Computed values

HSE06 gives rhombohedral Cs₂ThB₆O₁₂ (space group R3̄) a computed band gap of 7.2 eV.
r²SCAN predicts that orthorhombic CaZnO₂ (space group Pnma) has a computed band gap of 2.7 eV.
optB86b-vdW predicts that Sc2CBr2 (space group P-3m1) has a computed band gap of 0.6 eV.
HSE06 gives SbO(AsO4) (space group P212121) a computed band gap of 4.1 eV.